Calculated properties

1. NiAl$_{2}$ (space group #164), Sn atom occupying an Al lattice site (SnAl), 1 of 18 replaced: PBE density of electronic states g(E) within roughly 0.4 eV on either side of the Fermi level 0.442 states/eV per atom
2. Pt3Ag2 (space group C2/m), Cd substituting for Ag, 8.33% Cd: PBEsol density of electronic states g(E) within roughly 0.4 eV on either side of the Fermi level 0.847 states/eV per atom